DFT results

Task: estimate the r2SCAN+rVV10 result for Au2TeS (space group No. 8).
Answer: reflectance at 450 nm 46 %, reflectance at 550 nm 48 %, reflectance at 633 nm 47 % and reflectance at 650 nm 46 %

Q: What does r²SCAN give for LaPd5P (space group P4/mmm)?
A: The reflectance at 450 nm is 46 %, the reflectance at 550 nm is 53 %, the reflectance at 633 nm is 50 % and the reflectance at 650 nm is 50 %.

Q: What does r²SCAN give for Mn3AlC2 (space group No. 194)?
A: The reflectance at 450 nm is 50 %, the reflectance at 550 nm is 51 %, the reflectance at 633 nm is 51 % and the reflectance at 650 nm is 51 %.

Q: What does r²SCAN give for Ca6IrAu (space group P-31c)?
A: The reflectance at 450 nm is 51 %, the reflectance at 550 nm is 57 %, the reflectance at 633 nm is 63 % and the reflectance at 650 nm is 64 %.

Q: What does r²SCAN give for wilkmanite (Ni3Se4) (space group C2/m)?
A: The reflectance at 450 nm is 51 %, the reflectance at 550 nm is 60 %, the reflectance at 633 nm is 64 % and the reflectance at 650 nm is 64 %.

Task: estimate the r²SCAN result for IrGaGe2 (space group No. 63).
Answer: reflectance at 450 nm 53 %, reflectance at 550 nm 50 %, reflectance at 633 nm 51 % and reflectance at 650 nm 51 %

Q: What does r²SCAN give for SrPd2InGa (space group P4/nmm)?
A: The reflectance at 450 nm is 54 %, the reflectance at 550 nm is 70 %, the reflectance at 633 nm is 74 % and the reflectance at 650 nm is 75 %.

Task: estimate the r²SCAN result for Mg3Ni2RhIn3 (space group No. 189).
Answer: reflectance at 450 nm 48 %, reflectance at 550 nm 49 %, reflectance at 633 nm 57 % and reflectance at 650 nm 59 %

Q: What does r²SCAN give for ErAs (space group No. 225)?
A: The reflectance at 450 nm is 35 %, the reflectance at 550 nm is 36 %, the reflectance at 633 nm is 38 % and the reflectance at 650 nm is 38 %.

Task: estimate the r²SCAN result for YPt4Zn8 (space group No. 139).
Answer: reflectance at 450 nm 45 %, reflectance at 550 nm 62 %, reflectance at 633 nm 69 % and reflectance at 650 nm 71 %

Q: What does r²SCAN give for Sc3Pd4Cu (space group No. 166)?
A: The reflectance at 450 nm is 36 %, the reflectance at 550 nm is 39 %, the reflectance at 633 nm is 42 % and the reflectance at 650 nm is 44 %.

Q: What does r²SCAN give for Mg2Ag6In (space group No. 136)?
A: The reflectance at 450 nm is 70 %, the reflectance at 550 nm is 71 %, the reflectance at 633 nm is 74 % and the reflectance at 650 nm is 75 %.